First-principles data

## LaIrSbH2 in P63/mmc
r2SCAN meta-GGA results
magnetic moment: 0.0 μB per atom